DFT results

Task: estimate the r2SCAN+rVV10 result for the band of the O-H stretch of hydrogen-bonded OH bonded to two Hf (one mode per cell) at the reacting site before the step O-H* + InMe3 → O-InMe2* + CH4 on hydroxylated m-HfO2(-111) with 2.3 terminal and 2.3 bridging OH groups per nm² (1.3 nm² per periodic cell) (remark: such values missed their lab check in r2SCAN+rVV10).
Answer: harmonic wavenumber 3112 cm-1 and harmonic wavenumber with D in place of H 2270 cm-1

Q: What does collision-limit rate theory on PW6B95-D3(BJ)//ωB97X-D3(BJ) give for the gas-phase proton-transfer reaction Hf(OH)F3 + H2O → Hf(OH)2F2 + HF (remark: the same calculation in ωB97M-V missed its lab check on rates; no saddle was found, and the real rate may be far lower)?
A: The log10 of an upper bound on the rate constant in cm³ molecule⁻¹ s⁻¹ (100 °C, high-pressure limit) is -15.4, the log10 of an upper bound on the rate constant in cm³ molecule⁻¹ s⁻¹ (200 °C, high-pressure limit) is -14.0, the log10 of an upper bound on the rate constant in cm³ molecule⁻¹ s⁻¹ (300 °C, high-pressure limit) is -13.0 and the log10 of an upper bound on the rate constant in cm³ molecule⁻¹ s⁻¹ (400 °C, high-pressure limit) is -12.3.

Task: estimate the r2SCAN meta-GGA result for P replacing Si at a Si dangling bond with two C and one N back bonds near the 4H-SiC(11-20)/nitrided SiO2 interface (4H-SiC side, 0.7 Å from interface no. 1) (remark: one site in one model; not checked against measurements).
Answer: passivation reaction energy (negative if exothermic) exchanging atoms with black P and Si (Fermi level at mid-gap of 4H-SiC) 0.08 eV

Task: estimate the r2SCAN+rVV10 result for OH on S's site in free-standing monolayer MoSSe (Janus 2H) (remark: such values missed their lab check).
Answer: transition level above valence band (+1/0) 1.18 eV, transition level below conduction band (+1/0) 0.48 eV and transition level relative to the vacuum level (+1/0) -4.70 eV

Task: estimate the HSE06 on r2SCAN geometries result for an H on metal at an O vacancy holding one H (charge +1) in amorphous InGaZnO_x (In/Ga/Zn molar ratio 1/4/1) (remark: such values missed their lab check, which had only other elements; a learned potential made the glass; some sites include a lasting rearrangement of the glass).
Answer: size of the quadrupole coupling C_Q of ²H (mean over the 3 sites where it's bonded to 1 Ga and 1 Zn) 0.087 MHz and size of the quadrupole coupling C_Q of ²H (mean over the 3 sites where it's bonded to 1 In and 1 Ga) 0.070 MHz

Task: estimate the r2SCAN ΔSCF on r2SCAN+rVV10 geometries result for an N atom (bonded to 2 C and Zr, and to Cu of the surface; one of 2 alike) of intact adsorbed Zr(NEtMe)4 on clean (111) surface of copper (surface coverage 0.67 nm⁻²) (remark: its lab check passed, but had no case like this).
Answer: core-level N 1s binding energy (from the Fermi level, calibrated to one measured line) 398.05 eV

Task: estimate the r2SCAN meta-GGA result for ZnO:Li (rock salt, 8.33 cation% Li, 4.17% of O sites vacant for charge compensation) (zero stress, one Zn44Li4O46 special quasirandom structure (SQS)) (remark: the same calculation in r2SCAN+rVV10 missed its lab check).
Answer: energy relative to the wurtzite phase 139.4 meV per formula unit

Q: What does r2SCAN+rVV10//rev-vdW-DF2 give for the SiHCl2–Cl bond-breaking step SiHCl3* → SiHCl2* + Cl* on Si-terminated t-MoSi2(112) with 2.4 (CH3)3CN nm⁻² preadsorbed (slab cell with a surface area of 1.65 nm²) (remark: the same calculation in rev-vdW-DF2 missed its lab check on clean surfaces' barriers; the layer rearranges into a higher form than its reference, and a lower one may exist; the barrier may be too low, as DFT didn't follow the whole path)?
A: The reverse activation barrier from the separately adsorbed products is 2.50 eV.